First-principles data

compound & space group & functional & formation energy [eV/atom] \\
\hline
FrCuF5 (francium copper fluoride) & Immm & r²SCAN & -1.9 \\